Calculated properties

We ran r2SCAN+rVV10 with HSE06 band edges on N substituting for Sb in AgBa2Sb in Fm-3m, cubic (in the growth limit that most favours this defect) and found that its formation energy ΔEf with the Fermi level at the center of the bandgap is 2.18 eV.
When a (1 0 0)-oriented surface of double perovskite InBa2SbO6 (top layer O, then 2 Ba, from the bulk band edges) is calculated with r2SCAN, the electron affinity (EA) is 2.49 eV.
We ran r2SCAN+rVV10 on a (1 0 3)-oriented surface of Bi2SnBa7O2 in I4/mmm, tetragonal (top layer Ba, then BaO) and found that its work function is 1.91 eV.
We ran r2SCAN with HSE06 band edges on Al on Sn's site in SrSnSi3O9 in P-6c2 (remark: further charges may be stable) and found that its PL FWHM (300 K, electron capture, initial charge 0) is 0.84 eV.
When a (1 0 0)-oriented surface of Bi2(SeO3)3 (bismuth selenite) in P21/c, monoclinic (top layer O, then Se, from the bulk band edges) is calculated with HSE06, the valence band maximum below the vacuum level is 7.38 eV.
When an oxygen–beryllium divacancy in wurtzite beryllia is calculated with HSE06 (remark: another spin is within 0.1 eV), the magnetic moment (q = +2) is 2 μ_B.
We ran HSE06 on Sn2Sb2Te5 in P-3m1 and found that its theoretical Eg (monolayer) is 0.22 eV.
We ran HSE06 on Ga substituting for Si paired with B substituting for C in 4H-silicon carbide (remark: B_C–Ga_Si(+4) can rearrange into a lower defect; B_C–Ga_Si(+4) may not be converged; at or just beyond a band edge in HSE06) and found that its ε(0/4+) − Ev is 0.00 eV and its Ec − ε(0/4+) is 3.14 eV.
When a vacant Ir site in Ba3IrC3N3 in P63/m, hexagonal is calculated with r2SCAN with HSE06 band edges (remark: further charges may be stable), the number of unpaired electrons (q = +2) is 1.
We ran r2SCAN on the (001) surface of SrIrIn2 in Cmcm (ending in In over SrIr) and found that its isotropic surface stress f (tensile positive) is 0.9 N/m.
When an interstitial H atom in spinel Sc2ZnS4 is calculated with DD-RSH-CAM (remark: further charges may be stable), the ε(1-/1+) − Ev is 2.00 eV and the Ec − ε(1-/1+) is 0.03 eV.
We ran r2SCAN on a (0 1 1)-oriented surface of SnGaAg2Ba in Imm2, orthorhombic (top layer Ba, then Sn) and found that its work function is 1.92 eV.
When P substituting for S in NbS4 in C2/c, monoclinic (Wyckoff position 8f (0.25, 0.44, 0.56)) is calculated with r2SCAN+rVV10 with HSE06 band edges, the number of unpaired electrons (q = 0) is 1 and the number of unpaired electrons (q = -1) is 0.00.
We ran r2SCAN on a (0 1 0)-oriented surface of Zr5HfC6 in C2/m, monoclinic (top layer Zr2C2, then HfZrC2) and found that its change in distance of the outermost C atoms from the slab midplane on relaxation is -0.09 Å and its change in distance of the outermost Zr atoms from the slab midplane on relaxation is -0.14 Å.
When dilute-limit Co incorporation in ε-tungsten semicarbide is calculated with r2SCAN (remark: it replaces W; with a chemical potential of 0.0 eV for the replaced atom), the dissolution energy from the elemental solute is 0.78 eV.
When a (0 2 1)-oriented surface of Ag3SrBa in Cmcm, orthorhombic (top layer BaAg, then Ag) is calculated with r2SCAN, the work function is 2.73 eV.
We ran r2SCAN+U on a (0 0 1)-oriented surface of SrCo2P2O8 in P-1, triclinic (top layer Co, then O) and found that its surface formation energy is 0.86 J/m^2.
When Br substituting for O in monoclinic hafnium dioxide in P21/c, monoclinic (on the 4e position, fractional coordinates 0.43, 0.17, 0.66) is calculated with HSE06, the ZPL (h⁺ capture at q = 0) is 5.18 eV, the relaxation energy for hole capture in charge state 0 is 0.84 eV, the mean phonon energy Eph for capture of a hole by the 0 charge state is 64 meV, the HR factor S, lower limit (h⁺ capture, charge state 0) is 13.2, the classical nonradiative hole-trapping barrier (defect charge 0 before capture) is 5.61 eV and the emission peak energy for radiative hole capture in charge state 0 is 4.34 eV.
When the (111) surface of TbCu4Au in F-43m (ending in Tb over Cu) is calculated with r2SCAN, the work function is 3.00 eV.
When a random alloy of Mn0.233Zn0.767Ni in Pm-3m is calculated with r2SCAN (remark: The cell didn't keep the structure that is given, since it was strained by 9%, so its values are those of a distorted form), the enthalpy of mixing is 12.0 meV atom⁻¹, the interaction parameter Ω is 0.134 eV per shared site, the total spin moment per atom is 0.54 Bohr magnetons per atom, the ρ is 8.62 g/cm3 and the V/V_Vegard − 1 is 1.1 %.
We ran r2SCAN with HSE06 band edges on Si vacancy in Ba3Ca2Si2N6 in C2/c and found that its number of unpaired electrons (q = +4) is 0.00, its number of unpaired electrons (q = +2) is 0.00, its number of unpaired electrons (q = +1) is 1, its number of unpaired electrons (q = 0) is 0.00, its number of unpaired electrons (q = -2) is 2 and its number of unpaired electrons (q = -4) is 0.00.
When Sb substituting for Sn in α-tin(II) sulfide is calculated with r2SCAN+rVV10 with HSE06 band edges (remark: further charges may be stable), the ε(0/1+) − Ev is 1.17 eV and the Ec − ε(0/1+) is 0.00 eV.
When a vacant Mg site in ZnMgLa2Te5 in Cmc21, orthorhombic is calculated with HSE06 (remark: further charges may be stable), the ε(0/2+) − Ev is 0.12 eV and the Ec − ε(0/2+) is 1.25 eV.
We ran r2SCAN on a (1 1 0)-oriented surface of NiCoAs4 in P2/m, monoclinic (top layer 2 As, then CoNi) and found that its work function is 5.11 eV.
When a (1 0 0)-oriented surface of SnCo4S8 in F-43m, cubic (top layer 2 S, then 2 Co, from the bulk band edges) is calculated with r2SCAN, the valence band maximum below the vacuum level is 5.92 eV.
When the (001) surface of TiO(SO4)·H2O in P212121 (ending in O over OH, from the bulk band edges) is calculated with r2SCAN, the valence band maximum below the vacuum level is 7.81 eV.
When a (1 0 0)-oriented surface of AlRhFeTi in F-43m, cubic (top layer FeRh, then TiAl, from the bulk band edges) is calculated with r2SCAN, the valence band maximum below the vacuum level is 3.98 eV.
When a (10-10)-oriented surface of In3CuPd2La3 in P-62m, hexagonal (top layer La, then Pd) is calculated with r2SCAN, the surface formation energy is 1.13 J/m^2.
We ran r2SCAN+rVV10 with HSE06 band edges on N vacancy in ZrNBr in R-3m (remark: further charges may be stable) and found that its ε(2+/3+) − Ev is 0.34 eV, its Ec − ε(2+/3+) is 2.03 eV, its ε(1+/2+) − Ev is 0.85 eV and its Ec − ε(1+/2+) is 1.52 eV.
We ran r2SCAN+rVV10 with HSE06 band edges on a vacant In site in AlInSb2 in P-4m2, tetragonal (in the growth limit that most favours this defect) and found that its ΔEf(q = -1) with the Fermi energy at the VBM is 2.80 eV, its ΔEf(q = -2) with the Fermi energy at the VBM is 3.13 eV and its ΔEf(q = -3) with the Fermi energy at the VBM is 3.94 eV.
When a (0 0 1)-oriented surface of PdSr in Cmcm, orthorhombic (top layer PdSr, then PdSr) is calculated with r2SCAN, the work function is 2.97 eV.
We ran r2SCAN on a (1 1 0)-oriented surface of In2Ti6O in C2/m, monoclinic (top layer TiIn, then 2 Ti) and found that its change in distance of the outermost Ti atoms from the slab midplane on relaxation is -0.01 Å and its change in distance of the outermost In atoms from the slab midplane on relaxation is 0.09 Å.